| Crystal | System | Functional | Remark | Zr 3d5/2 CLS relative to the substrate component [eV] |
|---|---|---|---|---|
| pristine (-111) facet of m-ZrO2 | surface Zr atom (bonded to 6 O, and to O of the adsorbate; 1.1 Å below the adsorbate-free surface's top heavy atom; one of 2 alike) beside the adsorbed product of the step MoO2Cl2 → MoO2Cl* + Cl*, adsorbed at a surface density of 0.75 × 10¹⁴ per cm² | HSE06 ΔSCF on r2SCAN+rVV10 geometries | its lab check passed, but had no case like this; the product may have lower forms; less sure for a transition metal in a compound | -0.08 |